According to rev-vdW-DF2, an ordered monolayer of the carboxylic acid C7H6O2 (R-COOH → RCOO* + H*, R = phenyl, H* on a surface anion) on (001) face of bare monoclinic HfO2 (2.53 molecules/nm², 2 per cell) (remark: not checked against measurements; includes a rearrangement of the surface) has an energy of reaction per attached molecule starting from the unfunctionalised substrate and the gas (negative if downhill) of -2.90 eV and a reaction energy per unit area relative to the uncoated surface and gas-phase molecules (negative = favorable) of -7.3 eV/nm².
At the r2SCAN+rVV10 on rev-vdW-DF2 geometries level, an ordered monolayer of the amine C18H39N (R-NH2 → RNH2*, R = octadecyl) on bare Cu(111) (3.64 molecules per nm², 1 per cell) (remark: not checked against measurements) shows an energy of reaction per attached molecule starting from the unfunctionalised substrate and the gas (negative if downhill) of -2.28 eV and a bare-substrate work function of 4.95 eV.
According to rev-vdW-DF2, an ordered monolayer of the carboxylic acid C5H10O2 (R-COOH → RCOO* + ½ H2, R = butyl) on bare Mo(110) (3.58 molecules per nm², 1 per cell) (remark: not checked against measurements; a carboxylate has bent over, and binds through its carbon too) has an energy of reaction per attached molecule starting from the unfunctionalised substrate and the gas (negative if downhill) of -2.64 eV and a reaction energy per unit area relative to the uncoated surface and gas-phase molecules (negative = favorable) of -9.4 eV/nm².
According to BEEF-vdW on rev-vdW-DF2 geometries, an ordered monolayer of the phosphonic acid C8H19O3P (R-PO(OH)2 → RPO3* + H2, R = octyl) on bare W(110) surface (4.04 molecules/nm², 2 per cell) (remark: not checked against measurements) has an energy of reaction per attached molecule starting from the unfunctionalised substrate and the gas (negative if downhill) of -3.48 eV and a bare-substrate work function of 5.07 eV.